Simulation summary

- Tl₂CsScF₆ (space group #87): PBEsol mean electron mass 0.53 m_e
- SrLaGaO₄ (space group #107), +1% biaxial strain in the (110) plane: WC mean electron mass 0.71 m_e
- Sr3CaSe4 (space group Cmmm): PBE (remark: doubtful) mean electron mass 0.40 m_e
- CdZn₃S₂Se₂ (space group #160): r2SCAN+D3(BJ) mean electron mass 0.15 m_e
- Sc₂O₃ (space group #167), at 6 GPa: PBE mean electron mass 1.67 m_e
- NaLiY₂Se₄ (space group #8), on the lattice of NaLiY2S4: mBJ mean electron mass 0.45 m_e
- ScAl3O6 (space group Cm), +1.2% biaxial strain in the (100) plane: vdW-DF-cx (remark: doubtful) mean electron mass 1.36 m_e
- CsRbGe₂Cl₆ (space group #6), -1.6% uniaxial strain along [100]: revPBE+D3(BJ) mean electron mass 1.15 m_e
- ZrHfSiO₆ (space group #17), P2221 order with 100% unlike pairs: PBEsol mean electron mass 0.60 m_e
- LaBiAl2O6 (space group I-42m): r2SCAN mean electron mass 0.31 m_e
- Mo3WTe8 (space group Imm2): LDA (remark: doubtful) mean electron mass 0.51 m_e
- ScCu3Se3 (space group R-3): vdW-DF mean electron mass 1.10 m_e
- Ta₂O₅ (space group #65): r2SCAN (remark: doubtful) mean electron mass 0.43 m_e
- BaSnTi2O6 (space group P4/mmm): LDA (remark: doubtful) mean electron mass 0.60 m_e
- lanarkite-type Pb₂MoO₅: PBE (remark: doubtful) mean electron mass 1.13 m_e
- Sr₂GaTaO₆ (space group #225): RPBE mean electron mass 1.10 m_e
- Zn2GeSiN4 (space group P21), +2.25% shear strain between [001] and [010]: r2SCAN mean electron mass 0.27 m_e
- Cs₃SbAsI₉ (space group #156): TPSS mean electron mass 0.34 m_e
- ZrGeO₄ (space group #115): WC mean electron mass 0.26 m_e
- ordered Sn₀.₅Ge₀.₅O₂ (space group #88): PBE mean electron mass 0.17 m_e
- K4Cl3Br (space group Pmmm), -2.4% biaxial strain in the (010) plane: LAK mean electron mass 0.39 m_e
- HfSiO₄ (space group #65): SCAN mean electron mass 0.55 m_e
- Ti₂Si₃C₅ (space group #156), at 4 GPa: r2SCAN mean electron mass 0.68 m_e
- SnGe₅S₃Se₃, isolated sheet: PBEsol (remark: doubtful: the k-points may have missed a band edge, or a crossing of bands) mean electron mass 0.18 m_e